Calculations on a vanadium substitutional on Ti in orthorhombic Ti$_2$Sn$_3$O$_{10}$ (#35) with the study of a defect (r2SCAN, against HSE06's band edges) yield a mid-gap defect formation energy in the most favourable chemical-potential limit of -0.01 eV.